Simulation summary

Within r2SCAN on HSE06 geometries, a substitutional Li impurity at the Mg site paired with a substitutional Li impurity at the Mg site (Li_Mg–Li_Mg) in B1 MgO (-1 charge state, S = 1/2, near-C2v symmetry) (remark: HSE06, which gave the structure, may spread the hole too far) is found to have a net spin on all the Li atoms of 0.00 electrons, a net spin on all the Mg atoms of -0.02 electrons and a net spin on all the O atoms of 1.02 electrons.